Computed values

A Bi atom occupying a Se lattice site in a sheet of MgPSe$_{3}$ (1 in 24) was studied in rev-vdW-DF2 (remark: doubtful), where its computed max. energy gap near E$_{F}$ equals 1.016 eV.
Within HSE, a neutral O-site vacancy (next to 1 Mn and 2 Pt) in a sheet of MnPt$_{3}$O$_{8}$ (36-atom cell) (remark: not the ground state) is found to have a computed max. energy gap near E$_{F}$ of 1.604 eV, a computed highest occupied to lowest unoccupied eigenvalue gap of 1.604 eV, a total spin moment m$_{s}$ of the cell of 9 μB and a maximum atom-resolved spin moment of 3.072 μB.
Within r²SCAN, a neutral Zn-site vacancy (site 1 of 6) in ZnO [P3m1] (36-atom cell) (remark: doubtful: the moment doesn't fit the electron count, so bands are partly filled on this k-mesh) is found to have a computed max. energy gap near E$_{F}$ of 1.149 eV and a computed highest occupied to lowest unoccupied eigenvalue gap of 0.000 eV. Experimentally, undoped ZnO (P63mc) has a band gap of 3.2 eV (bulk).
A Li atom occupying an In lattice site in CdIn$_{2}$O$_{4}$ [I4$_{1}$/amd] (1 in 8) was studied in GGA-PBEsol, where its computed max. energy gap near E$_{F}$ equals 1.077 eV and its computed highest occupied to lowest unoccupied eigenvalue gap equals 0.000 eV.